Calculated properties

crystal  case  theory  remark  potential energy (relative to the slab at rest and the projectile far away) [eV]
rearranged form of bare β-Si3N4(0001)  one impact of a neutral 50 eV Ar atom, incident along the normal, aimed at a point 0.1 Å from the highest atom, which is N, on a line that passes 0.10 Å from N at the top and 1.47 Å from Si 0.6 Å below the top, slab at 0 K, at the moment of the greatest force on the projectile  RPBE on r²SCAN geometries  not checked against measurements; one trajectory, not a mean  18.03
clean (100) surface of silicon with buckled dimers in a p(2×2) arrangement  one impact of a neutral 25 eV Ar atom, incident at 75° from the normal, on a line that passes 0.90 Å from Si at the top and 1.96 Å from Si 0.7 Å below the top, slab at 0 K, at the moment of the greatest force on the projectile  PBEsol on r²SCAN geometries  not checked against measurements; one trajectory, not a mean  3.98
(100) face of Si0.5Ge0.5 with a dimer reconstruction of 2×1 periodicity and one chemisorbed chlorine per dimer atom  one impact of a neutral 5 eV H atom, perpendicular incidence, path 0.53 Å from Cl lying 2.0 Å above the top and 1.22 Å from Ge lying at the top itself, slab temperature 0 K, at the time of largest force on the projectile  r²SCAN+rVV10 on r²SCAN geometries  not checked against measurements; one trajectory, not a mean  3.38